Calculated properties

a vacuum-separated HfO₂ (111) slab containing 6 cation planes and constructed from the non-centrosymmetric orthorhombic structure (space group Pca2_1) (polar axis c, with 1 × (OH⁻ added on the positive face and H⁺ added on the negative face), doped with 1 Ti for Hf per 45 Å² cell, dopants in the outermost cation layer at the polarization's negative face) was studied in PBEsol on r2SCAN+rVV10 geometries (remark: not checked against measurements; sensitive to the arrangement of H), where its vacuum-level step change ΔΔE_vac (doped minus undoped, positive minus negative side of the polarisation) equals -0.10 eV.
Within PBEsol on r2SCAN+rVV10 geometries, a vacuum-separated ZrO₂ (001) slab containing 6 cation planes and constructed from the non-centrosymmetric orthorhombic structure (space group Pca2_1) (polar axis c, 1×2 cell, with 2 × (OH⁻ added on the positive face and H⁺ added on the negative face), doped with 1 Mg for Zr and 1 O vacancy per 53 Å² cell, dopants in the middle layers) (remark: not checked against measurements; the doped film is only metastable; includes a rearrangement of a face; sensitive to the arrangement of H; its sign can depend on which middle layer the dopants took) is found to have a vacuum-level step change ΔΔE_vac (doped minus undoped, positive minus negative side of the polarisation) of -1.29 eV.